A magnesium interstitial in Fe2RbP2 (No. 139) was studied in r²SCAN (remark: may include the filling of a band), where its E_bind (single Mg interstitial) equals -1.37 eV and its single-Mg insertion potential equals -0.69 V.
The (001) surface of Sr2CuO4 (I4/mmm) was studied in r²SCAN, where its electron work function equals 3.78 eV.
the RuHfB2(201) surface (No. 62) was studied in r²SCAN, where its surface energy per unit area equals 2.77 J/m^2.
Nb4Li2O11 (No. 15) was studied in an optimally tuned hybrid with spin-orbit coupling, where its computed band gap equals 4.42 eV.
Within r2SCAN+rVV10, Sn2SeS (No. 26) is found to have a density of 5.57 g/cc, a formation energy ΔEcp relative to the most competing phases of 5 meV/atom and an E_coh per atom of 3.67 eV per atom.
Within r²SCAN, BaAs2O6 (No. 15) is found to have a net spin moment of 0.00 μB per atom.
the Ti3HfAs2(001) surface (No. 107) (slab: large) was studied in r²SCAN, where its DFT-r2SCAN NH3 adsorption energy equals -1.08 eV.
Within r²SCAN, Na2In2SiS6 (Cc) is found to have a density of 2.98 g/cc, a formation energy ΔEcp relative to the most competing phases of -17 meV/atom and an E_coh per atom of 3.69 eV per atom. In experiments on it, the density is 3.065 g/cm³ (monoclinic, single crystal, calculated from cell, X-ray).
the Bi16Al31PdSb16(110) surface (No. 5) was studied in r2SCAN+rVV10, where its surface energy per unit area equals 0.75 J/m^2.
Pt8Sc (No. 139) was studied in r2SCAN+rVV10, where its formation enthalpy equals -0.52 eV per atom.
Within r²SCAN, Fe3Pd4 (C2/m) is found to have a formation enthalpy of -0.11 eV per atom.
Ni4Nb2O9 (Pbcn) was studied in r2SCAN+U+rVV10, where its net spin moment equals 0.00 μB per atom.
Within r²SCAN, TaSb3O7 (No. 4) is found to have an incompressibility of 34 GPa.
Within HSE06, AgNO3 (lunar caustic) (No. 160) is found to have a net spin moment of 0.00 μB per atom.
Within r²SCAN, OsPt15Se16 (No. 42) is found to have an incompressibility of 94 GPa.
Rb2SeHI (No. 11) was studied in evGW0 from r2SCAN, where its evGW0 direct band gap equals 5.90 eV.
Within r2SCAN+rVV10, the AlY3Se6(110) surface (No. 36) is found to have a VBM depth below vacuum of 5.81 eV.
Within r2SCAN+rVV10, Co3Sc2Si (No. 194) is found to have a net spin moment of 0.00 μB per atom.
Within r²SCAN, Mn8FeNi9Al18 (C2/m) is found to have a net spin moment of 0.71 μB per atom.
Within r²SCAN, PdLu2O4 (No. 64) is found to have a formation enthalpy of -2.87 eV per atom.
Within r2SCAN+rVV10, fluorite-type strontium dichloride is found to have a formation enthalpy of -2.92 eV per atom. Measurements on it find a formation enthalpy of -828.4 kJ/mol (298 K).
Sr2MgBi2 (Cmc21) was studied in r2SCAN+rVV10, harmonic, where its min ω_opt(Γ) (r2SCAN, < 0 if imaginary) equals 47 cm-1, its r2SCAN wavenumber of the highest optical mode at Γ excluding the non-analytical term equals 238 cm-1, its minimum r2SCAN phonon frequency at cell-doubling zone-boundary points (negative if imaginary) equals 17 cm-1, its max. imag. phonon freq. (r2SCAN, listed as negative, 0 if none) equals 0 cm-1, its highest r2SCAN phonon frequency equals 258 cm-1 and its average phonon frequency (r2SCAN) equals 109 cm-1.
Within r²SCAN, Pd3Cu3Ga2 (P-4m2) is found to have a modulus of rigidity of 53 GPa and an E of 143 GPa.
Within r²SCAN, a silver interstitial in Ta3YN6 (No. 11) is found to have a lattice volume expansion due to a single silver interstitial of 28.0 Å3 and a net cell magnetic moment change ΔM for one added Ag atom of 0.00 μB.
Within r2SCAN+rVV10, SrCaSb (I4/mmm) is found to have a net spin moment of 0.00 μB per atom.
AgCu4Nd (No. 216) was studied in r²SCAN, where its density equals 9.08 g/cc, its formation energy ΔEcp relative to the most competing phases equals -13 meV/atom and its density of states at the Fermi energy equals 0.42 per eV per atom.
Within r2SCAN+U, ZnV2O6 (Pbcn) is found to have a net spin moment of 0.00 μB per atom.
the BeZr3O(010) surface (No. 63) was studied in r²SCAN, where its DFT-r2SCAN adsorption energy of atomic hydrogen equals -1.18 eV.
A neutral rhodium vacancy in Pb2Rh3Ba (No. 191) (rhodium-rich environment) was studied in r²SCAN, where its ΔEf equals 0.42 eV.
Within r2SCANh, Ti7Sr24SiO40 (No. 119) is found to have a density of 4.79 g/cc and a formation energy ΔEcp relative to the most competing phases of 63 meV/atom.
the Ga5Sr3(0001) surface (No. 194) was studied in r²SCAN, where its surface energy per unit area equals 0.59 J/m^2.
Within r²SCAN, CuGe64Cl (No. 160) (without spin polarization) is found to have a volume of 22.8 Å³/atom.